DFT results

When RaFeBr4 in I4122, No. 98 is calculated with r2SCAN+U+rVV10, the calculated E_gap is 2.88 eV. When CsPaAs2 in R-3m is calculated with r2SCAN+rVV10, the EFG Vzz (Cs) is -16.0 ×10²¹ V/m², the ηQ(Cs) is 0.00, the size of the Cs NMR quadrupolar coupling CQ is 1.33 MHz, the highest nuclear quadrupole resonance frequency of cesium is 0.284 MHz, the EFG Vzz (Pa) is 23.3 ×10²¹ V/m² and the ηQ(Pa) is 0.00. When BiCuSe2 in Pnma, No. 62 is calculated with r2SCAN+rVV10 shifted to the HSE06 gap, the calculated blueshift of the absorption onset from the bandgap is 0.39 eV, the optical absorption edge at 10 μm⁻¹ (direct transitions only) is 1.60 eV, the absorption coefficient at 589 nm from direct transitions is 36 per μm and the maximum theoretical PV efficiency for a 0.5-micrometer-thick absorber (direct absorption only) is 21.7 %. When SrNiBi2 in C2/m is calculated with r2SCAN+rVV10, the Bader volume averaged over Sr sites is 19.9 Å^3, the Bader volume averaged over Ni sites is 16.4 Å^3 and the Bader volume averaged over Bi sites is 36.2 Å^3. We ran DFT-r2SCAN on Y2Pt2Ga in Immm, No. 71 and found that its shear modulus G is 40.0 GPa, its tensile modulus is 108 GPa, its ν is 0.35, its ρ is 10.3 g/cm^3, its bulk modulus −V(∂P/∂V) is 121 GPa and its AU is 0.92. When Li2PaGeSe4 in P2/m, No. 10 is calculated with DFT-HSE06, the calculated minimum direct band gap is 1.52 eV. We ran DFT-r2SCAN on LiRh(SO4)2 in C2/m, No. 12 and found that its b-axis electron effective mass is 0.70 m₀, its electron effective mass along a direction 2° from [101] is 8.5 m₀ and its electron effective mass along a direction 13° from [10−1] is 13 m₀. When Ca4HfNb3N8 in R-3m, No. 166 is calculated with DFT-r2SCAN, the ε″ (interband, 0.5 eV) is 15, the ε″ (interband, 0.75 eV) is 4.6, the ε″ (interband, 1 eV) is 2.2, the ε″ (interband, 1.25 eV) is 1.3, the ε″ (interband, 1.5 eV) is 0.87 and the ε″ (interband, 2 eV) is 0.78.